DFT results

formula  space group  system  method  remark  result
4H-silicon carbide  -  Si–Ti defect pair (SiC–TiSi), 4H polytype, charge +1, spin 1/2, on the quasi-cubic site of C and the quasi-cubic site of Si, about C3v symmetry, nucleus: C with 4 Si at 1.97 to 2.00 Å and 1 Ti at 2.16 Å, 4.66 Å from the atom with the most spin  HSE06 hybrid DFT  -  isotropic ¹³C hyperfine coupling constant 2.84 MHz; ¹³C anisotropic hyperfine parameter b (A∥ = a + 2b) 3.10 MHz; integrated spin magnetization in the atom's Voronoi volume 0.022 electrons; l = 0 projected spin population in the atom's PAW sphere 0.001 electrons; spin-up minus spin-down p occupation in the atom's PAW sphere 0.011 electrons
C  Fd-3m  B on C's site next to interstitial C, charge 0, spin 1/2, about Cs symmetry, nucleus: C with 4 C at 1.44 to 1.58 Å, 2.2 Å from the atom with the most spin, mean of 2 alike  r2SCAN on HSE06 geometries  in a test radical the isotropic part was over 25% off the all-electron value  isotropic ¹³C hyperfine coupling constant 75.9 MHz; ¹³C anisotropic hyperfine parameter b (A∥ = a + 2b) 6.44 MHz